Calculated properties

| crystal | space group | system | method | remark | result |
|---|---|---|---|---|---|
| vysotskite (PdS) | #84 | electrons | HSE06 + spin-orbit coupling | - | (PF/τ)_max (900 K, abs(S) ≥ 100 μV/K) 15 ×10¹⁰ W/(m K² s) |
| Ga₂SrS₄ | #66 | electrons | HSE06 + spin-orbit coupling | - | (PF/τ)_max (300 K, abs(S) ≥ 100 μV/K) 4.1 ×10¹⁰ W/(m K² s) |
| SnAu₂F₈ | #2 | electrons | r2SCAN + spin-orbit coupling | - | peak relaxation-time-normalized power factor at 300 K 18 ×10¹⁰ W/(m K² s); peak relaxation-time-normalized power factor at 600 K 17 ×10¹⁰ W/(m K² s); peak relaxation-time-normalized power factor at 900 K 14 ×10¹⁰ W/(m K² s) |
| GaAsO₄ | #20 | holes | r2SCAN + spin-orbit coupling | The holes are so heavy that they may hop rather than move in bands, which the calculation assumes | peak relaxation-time-normalized power factor at 300 K 13 ×10¹⁰ W/(m K² s); peak relaxation-time-normalized power factor at 600 K 14 ×10¹⁰ W/(m K² s); peak relaxation-time-normalized power factor at 900 K 14 ×10¹⁰ W/(m K² s) |
| Ag₂SrGeSe₂S₂ | #5 | electrons | HSE06 + spin-orbit coupling | - | (PF/τ)_max (300 K, abs(S) ≥ 100 μV/K) 2.5 ×10¹⁰ W/(m K² s); (PF/τ)_max (600 K, abs(S) ≥ 100 μV/K) 12 ×10¹⁰ W/(m K² s); (PF/τ)_max (900 K, abs(S) ≥ 100 μV/K) 29 ×10¹⁰ W/(m K² s) |
| CuPt-ordered In2AsP | R3m | electrons | HSE06 + spin-orbit coupling | - | peak relaxation-time-normalized power factor at 300 K 0.89 ×10¹⁰ W/(m K² s); peak relaxation-time-normalized power factor at 600 K 2.4 ×10¹⁰ W/(m K² s); peak relaxation-time-normalized power factor at 900 K 4.5 ×10¹⁰ W/(m K² s) |
| Na₂Mg(SeO₄)₂·2H₂O | #2 | electrons | HSE06 + spin-orbit coupling | - | peak relaxation-time-normalized power factor at 300 K 3.0 ×10¹⁰ W/(m K² s); peak relaxation-time-normalized power factor at 600 K 8.2 ×10¹⁰ W/(m K² s); peak relaxation-time-normalized power factor at 900 K 14 ×10¹⁰ W/(m K² s) |
| K2Cd2O3 | P21/c | holes | HSE06 + spin-orbit coupling | - | peak relaxation-time-normalized power factor at 300 K 11 ×10¹⁰ W/(m K² s); peak relaxation-time-normalized power factor at 600 K 24 ×10¹⁰ W/(m K² s); peak relaxation-time-normalized power factor at 900 K 29 ×10¹⁰ W/(m K² s) |
| AlGa₃O₆ | #2 | holes | HSE06 + spin-orbit coupling | - | peak relaxation-time-normalized power factor at 300 K 20 ×10¹⁰ W/(m K² s); peak relaxation-time-normalized power factor at 600 K 27 ×10¹⁰ W/(m K² s); peak relaxation-time-normalized power factor at 900 K 28 ×10¹⁰ W/(m K² s) |
| TiZrCa₂Si₂O₁₀ | #2 | electrons | HSE06 + spin-orbit coupling | The electrons are so heavy that they may hop rather than move in bands, which the calculation assumes | peak relaxation-time-normalized power factor at 300 K 11 ×10¹⁰ W/(m K² s); peak relaxation-time-normalized power factor at 600 K 11 ×10¹⁰ W/(m K² s); peak relaxation-time-normalized power factor at 900 K 12 ×10¹⁰ W/(m K² s) |
| KCu3Te2 | C2/m | holes | HSE06 + spin-orbit coupling | - | peak relaxation-time-normalized power factor at 300 K 12 ×10¹⁰ W/(m K² s); peak relaxation-time-normalized power factor at 600 K 23 ×10¹⁰ W/(m K² s); peak relaxation-time-normalized power factor at 900 K 33 ×10¹⁰ W/(m K² s) |
| GeS | #11 | electrons | r2SCAN + spin-orbit coupling | The undoped crystal's own electrons and holes change the coefficient by 10 μV/K or more up to 10¹⁹ per cm³ at 600 K and up to 10¹⁹ at 900 K, and the second set's often at heavier doping and lower temperature too. Those values hang on the gap, and on giving electrons and holes the same relaxation time. r2SCAN usually makes a gap too narrow. HSE06 gives these bands a gap of 0.47 eV | peak relaxation-time-normalized power factor at 300 K 2.8 ×10¹⁰ W/(m K² s); peak relaxation-time-normalized power factor at 600 K 9.1 ×10¹⁰ W/(m K² s); peak relaxation-time-normalized power factor at 900 K 24 ×10¹⁰ W/(m K² s) |
| IrSi₃P₃ | #4 | holes | r2SCAN + spin-orbit coupling | - | peak relaxation-time-normalized power factor at 300 K 15 ×10¹⁰ W/(m K² s); peak relaxation-time-normalized power factor at 600 K 22 ×10¹⁰ W/(m K² s); peak relaxation-time-normalized power factor at 900 K 24 ×10¹⁰ W/(m K² s) |
| Zn₄Te₃Se | #215 | holes | r2SCAN + spin-orbit coupling | - | (PF/τ)_max (900 K, abs(S) ≥ 100 μV/K) 35 ×10¹⁰ W/(m K² s) |
| NaAl(CO₃)(OH)₂ | #74 | electrons | HSE06 + spin-orbit coupling | - | peak relaxation-time-normalized power factor at 300 K 3.8 ×10¹⁰ W/(m K² s); peak relaxation-time-normalized power factor at 600 K 11 ×10¹⁰ W/(m K² s); peak relaxation-time-normalized power factor at 900 K 20 ×10¹⁰ W/(m K² s) |
| SnK₂As₂S₆ | #147 | holes | HSE06 + spin-orbit coupling | - | peak relaxation-time-normalized power factor at 300 K 18 ×10¹⁰ W/(m K² s); peak relaxation-time-normalized power factor at 600 K 29 ×10¹⁰ W/(m K² s); peak relaxation-time-normalized power factor at 900 K 35 ×10¹⁰ W/(m K² s) |
| InO₂H | #31 | electrons | r2SCAN + spin-orbit coupling | - | peak relaxation-time-normalized power factor at 300 K 2.1 ×10¹⁰ W/(m K² s); peak relaxation-time-normalized power factor at 600 K 5.9 ×10¹⁰ W/(m K² s); peak relaxation-time-normalized power factor at 900 K 11 ×10¹⁰ W/(m K² s) |
| BeHg₃Te₄ | #215 | holes | HSE06 + spin-orbit coupling | - | peak relaxation-time-normalized power factor at 300 K 6.5 ×10¹⁰ W/(m K² s); peak relaxation-time-normalized power factor at 600 K 18 ×10¹⁰ W/(m K² s); peak relaxation-time-normalized power factor at 900 K 35 ×10¹⁰ W/(m K² s) |
| hexagonal-diamond Ge | - | electrons | HSE06 + spin-orbit coupling | - | peak relaxation-time-normalized power factor at 300 K 23 ×10¹⁰ W/(m K² s); peak relaxation-time-normalized power factor at 600 K 75 ×10¹⁰ W/(m K² s); peak relaxation-time-normalized power factor at 900 K 150 ×10¹⁰ W/(m K² s) |
| M-Nb₂O₅ | - | electrons | HSE06 + spin-orbit coupling | - | peak relaxation-time-normalized power factor at 300 K 3.1 ×10¹⁰ W/(m K² s); peak relaxation-time-normalized power factor at 600 K 6.9 ×10¹⁰ W/(m K² s); peak relaxation-time-normalized power factor at 900 K 10 ×10¹⁰ W/(m K² s) |
| InRh₂Nb₂Sb | #122 | holes | r2SCAN + spin-orbit coupling | The undoped crystal's own electrons and holes change the coefficient by 10 μV/K or more up to 10¹⁸ per cm³ at 600 K and up to 10¹⁹ at 900 K, and the second set's often at heavier doping and lower temperature too. Those values hang on the gap, and on giving electrons and holes the same relaxation time. HSE06 gives these bands a gap of 0.82 eV | (PF/τ)_max (300 K, abs(S) ≥ 100 μV/K) 5.7 ×10¹⁰ W/(m K² s) |
| Ag₃SiP₇ | #11 | electrons | HSE06 + spin-orbit coupling | - | peak relaxation-time-normalized power factor at 300 K 8.2 ×10¹⁰ W/(m K² s); peak relaxation-time-normalized power factor at 600 K 22 ×10¹⁰ W/(m K² s); peak relaxation-time-normalized power factor at 900 K 35 ×10¹⁰ W/(m K² s) |
| NbNaN₂ | #166 | electrons | r2SCAN + spin-orbit coupling | The undoped crystal's own electrons and holes change the coefficient by 10 μV/K or more up to 10¹⁸ per cm³ at 900 K, and the second set's often at heavier doping and lower temperature too. Those values hang on the gap, and on giving electrons and holes the same relaxation time. r2SCAN usually makes a gap too narrow. HSE06 gives these bands a gap of 1.88 eV | peak relaxation-time-normalized power factor at 300 K 12 ×10¹⁰ W/(m K² s); peak relaxation-time-normalized power factor at 600 K 46 ×10¹⁰ W/(m K² s); peak relaxation-time-normalized power factor at 900 K 89 ×10¹⁰ W/(m K² s) |
| Ag2In2SiS6 | Cc | holes | r2SCAN + spin-orbit coupling | - | (PF/τ)_max (300 K, abs(S) ≥ 100 μV/K) 5.3 ×10¹⁰ W/(m K² s) |